DFT results

Zn at the C position (Zn_C) in 4H-SiC (hexagonal C position in the 4H lattice, charge q = +1, 3 unpaired e⁻, free-carrier scattering omitted, defects at 1E20/cm3, directional avg.) was studied in PBEsol (partly with r²SCAN force constants) + T-matrix and Boltzmann transport (remark: the same calculation in r2SCAN missed its lab check on dopants that give free carriers; the defect's scattering is probably a little low; leaves out scattering by the defect's spin or reorientation; from a small supercell, whose images affect the defect strongly), where its reduction of the lattice thermal conductivity at 300 K equals 63 % and its added thermal resistivity at 300 K equals 4.0 m K/kW.